{"formula": "tetragonal ordered Mg0.25Cd0.75Te", "sg": "No. 121", "case": "Li-for-Cd substitution (Li_Cd), 2b site (0, 0, 0.5), under growth conditions most favorable to the defect", "xc": "r²SCAN+rVV10 with HSE06 band edges", "formation energy with Fermi level in mid gap [eV]": 0.21}
{"formula": "monoclinic C12H8Cl2FeN4", "sg": "No. 14", "case": "(010) surface, outermost layer Cl, subsurface Fe, from the bulk band edges", "xc": "HSE06", "ionization energy [eV]": 6.99}
{"formula": "ilmenite-type MnSnO3", "case": "(0001) surface, outermost layer Mn, subsurface 3 O", "xc": "r²SCAN+U", "tensile surface stress averaged over directions [N/m]": -1.4}
{"formula": "PuBr3-type DyCl3", "case": "(021) surface, outermost layer Cl, subsurface Dy", "xc": "r²SCAN+rVV10", "remark": "4f levels left out", "tensile surface stress averaged over directions [N/m]": 0.5}
{"formula": "rhombohedral LaMg2Ni9", "sg": "No. 166", "case": "(0001) surface, outermost layer half a plane of Ni, subsurface Mg", "xc": "r²SCAN", "outer atoms move out from slab middle (Ni) [Å]": -0.09}
{"formula": "tetragonal Sr2MgOsO6", "sg": "No. 87", "xc": "r²SCAN", "formation energy [eV per atom]": -2.47}
{"formula": "CaMgGe", "sg": "Pnma", "case": "Mg vacancy, in the growth that favours it most", "xc": "r²SCAN with HSE06 band edges", "formation energy with Fermi level in mid gap [eV]": 0.88}
{"formula": "ZrNi4Zn", "sg": "F-43m", "case": "(111) surface, ending in half a plane of Zn over Ni and, on the other side, ending in half a plane of Zn over 3 Ni", "xc": "r²SCAN", "mean surface energy [J/m²]": 2.22, "mean tensile surface stress averaged over directions [N/m]": 1.7}